DFT results

Q: What does B2GP-PLYP-D3(BJ)//ωB97X-D3(BJ) give for the gas-phase DI process e⁻ + ZrF3(NH2) → 2e⁻ + ZrF3⁺ + NH2 (remark: not checked against measurements)?
A: The thermodynamic energy threshold E_thr at 0 K is 12.30 eV.

Task: estimate the r2SCAN result for Cl_O in amorphous In-Ga-Zn-O (In:Ga:Zn = 1:3:6) (charge -1, as a chloride ion, with two electrons trapped near it, with Cl bonded to Zn at 2.43 Å, Ga at 2.57 Å, Zn at 2.67 Å) (remark: a learned potential made the glass; the ion has left its site, so it's more like an interstitial near a neutral vacancy).
Answer: highest harmonic vibrational frequency of the defect atoms (host fixed) 240 1/cm and atoms-in-molecules (AIM) charge on that chlorine atom -0.70 e

Task: estimate the B2GP-PLYP-D3(BJ)//ωB97X-D3(BJ) result for H⁻ production by DEA to gas-phase SnHBr3 with SnBr3 as the neutral fragment (remark: not checked against measurements).
Answer: thermodynamic energy threshold E_thr at 0 K 2.19 eV

Q: What does transition-state theory on rev-vdW-DF2//r²SCAN+rVV10 give for the reaction [CH3O3S]* + HfCp(NMe2)3 → NMe2* + [CH3O3S]Hf(C5H5)(NMe2)2* (HfCp(NMe2)3 = (cyclopentadienyl)tris(dimethylamido)hafnium) at a full inhibitor layer of methanesulfonic acid (bound by MeSO3H → CH3SO3* + ½ H2; 5.7 per nm²), less one molecule per cell, on bare Ru(0001) (1.57 nm² cell, gas at 10 Pa) (remark: not checked against measurements; from a constrained structure, not a true saddle; with estimated vibrations)?
A: The log10 of the surface reaction rate constant relative to the adsorbed state, k in s⁻¹, T = 250 °C is -20.6.

Task: estimate the HSE06 result for B(Ge) in α-germanium monoselenide (using elemental reference phases for the atomic chemical potentials) (remark: not checked against measurements).
Answer: E_form (E_F at midgap) 1.42 eV, stable charge state q at midgap E_F 1 e, defect formation energy at the valence band maximum (q = +1) 0.74 eV and defect formation energy at the valence band maximum (q = -1) 2.62 eV

Q: What does RPBE on rescaled r²SCAN geometries give for the complex of an interstitial O atom and a substitutional S_Cu defect in copper (Fm-3m) (108-site supercell, pair distance 3.19 Å, no shared host neighbors, O coordinated to 6 Cu) (remark: not checked against measurements)?
A: The pair binding energy (positive when binding is favorable) is 0.218 eV.

Task: estimate the ωB97M-V//r²SCAN+rVV10 result for the reaction NH2* → NH* + H* (decomposition of an adsorbed fragment; the group's H moves to a surface C atom that is bonded to its site) at two bonded surface atoms (Si-NH2 and bare C) on otherwise H-covered 4H-SiC(11-20) (1.07 nm² cell) (remark: r2SCAN+rVV10 missed its lab check on barriers).
Answer: barrier height 2.36 eV and reverse reaction barrier 1.99 eV

Task: estimate the r2SCAN result for an O atom (bonded to 1 In, 2 Ga and 1 Zn; 2.67 Å from the defect) at an O vacancy holding two H (charge +2; as one H on metal and a hydroxyl; the missing O was bonded to 1 In, 1 Ga and 1 Zn; nearest metals Zn at 1.9 Å, Ga at 2.0 Å, In at 2.5 Å, Ga at 2.7 Å and Ga at 3.1 Å) in amorphous InGaZnO4 (remark: such values missed their lab check; a learned potential made the glass; the sign means little, as η is near 1).
Answer: ¹⁷O quadrupole coupling C_Q (eQV_zz/h) -1.73 MHz and electric-field-gradient (EFG) asymmetry η 0.94

Q: What does r2SCAN give for wurtzite ZnO with Be on 4.17% of the cation sites (stress-free, one quasi-random Zn46Be2O48 cell) (remark: the same calculation in r2SCAN+rVV10 missed its lab check)?
A: The ε_∞ perpendicular to c is 4.23 and the ε_∞ parallel to c is 4.30.

Q: What does rev-vdW-DF2 give for the reaction CHCHC* → CHC* + CH* on Co/Si-terminated CoSi(100) (remark: not checked against measurements)?
A: The reaction energy for separately adsorbed reactants and products is 0.82 eV.

Task: estimate the HSE06 on r²SCAN geometries result for an O atom (bonded to 3 In at 2.08 to 2.10 Å) in amorphous-phase In2O3 (no defects, quench #4) (remark: such values missed their lab check; a learned potential made the glass).
Answer: ¹⁷O quadrupole coupling C_Q (eQV_zz/h) 4.64 MHz

Task: estimate the rev-vdW-DF2 result for the band of the torsion of OH bonded to Si (one mode per cell) at the reacting site after the step O-H* + HfCp(NMe2)3 → O-Hf(C5H5)(NMe2)2* + HNMe2 on hydroxylated (101) face of α-cristobalite SiO2 with 4.9 OH nm⁻² present as single silanols (simulation cell of 1.6 nm²) (remark: not checked against measurements; the product may have lower forms).
Answer: IR intensity per cell from the dynamic dipole normal to the surface 1.8 km/mol

Q: What does HSE06 give for Fe(Ga) in monoclinic gallium(III) oxide (Ga site surrounded by 6 O atoms averaging 2.00 Å away, m_tot(q = 0) = 5 μB, m_tot(q = -1) = 4 μB) (remark: the host also self-traps holes; this level is far from its measurements; such values missed their lab check)?
A: The emission bandwidth at 0 K for hole capture by a center of charge -1 is 0.57 eV.

Task: estimate the HSE06 on r²SCAN geometries result for an O atom (neighbours In at 2.16 Å (which has 4 O), In at 2.23 Å (6 O), In at 2.32 Å (6 O), In at 2.34 Å (6 O); 4.51 Å from the defect) at an O vacancy holding one H (charge 0; as H on metal; the missing O was bonded to 4 In; nearest metals In at 2.0 Å, In at 2.2 Å, In at 2.2 Å, In at 2.7 Å and Zn at 3.6 Å) in amorphous In-Zn oxide (In:Zn = 2:1) (remark: not checked against measurements; a learned potential made the glass; it may ionize in a larger cell; this form is never the stable one in HSE06).
Answer: ¹⁷O a_iso -63.0 MHz, smallest-magnitude ¹⁷O A-tensor principal component -48.7 MHz, intermediate-magnitude principal value of the ¹⁷O hyperfine tensor -49.1 MHz and largest-magnitude ¹⁷O A-tensor principal component -91.0 MHz

Task: estimate the a mean-field microkinetic model on rev-vdW-DF2 (worse than guessing on published processes) result for thermal ALD of Al3Ti on Al-terminated Al3Ti(110) from TiBr4, then AlH3(N(CH3)3) (doses: 10 Pa for 2 s then 100 Pa for 10 s, with 5 s purges) (remark: this model missed its lab check; some by-products' volatility is assumed; saturation is unsure, as dense layers rebuild the surface; the cycles deposit an excess of the co-reactant's metal; the co-reactant alone keeps depositing its own metal).
Answer: net Al GPC at 100 °C 530000 atoms/nm² and net Ti GPC at 100 °C 0.00 atoms/nm²

Task: estimate the transition-state theory with Eckart tunneling on ωB97M-V//ωB97X-D3(BJ) result for the gas-phase formation of SiClF3 and SiH2ClF from SiF4 and SiH2Cl2 via ligand exchange (remark: not checked against measurements).
Answer: log10(k_∞/k_coll) at 100 °C -25.6, log10(k_∞/k_coll) at 200 °C -21.2, log10(k_∞/k_coll) at 300 °C -18.3 and log10(k_∞/k_coll) at 400 °C -16.2